Computed values

Task: estimate the ωB97M-V//r2SCAN+rVV10 result for the reaction Ru(EtCp)* + H2 → RuH(EtCp)* + H* (with that H on an atom that held the fragment) on amorphous HfO2 (6.7 OH per nm²) after chemisorption of (ethylcyclopentadienyl)(dimethylpentadienyl)ruthenium as O-Ru(EtCp)* at O-H* sites with release of Hdmpd (slab cell with a surface area of 1.19 nm²) (remark: not checked against measurements; one patch of a glass that a learned potential made; the reference surface relaxed to a lower form).
Answer: annealed-surface reaction energy, separated reactants to adsorbed products 0.38 eV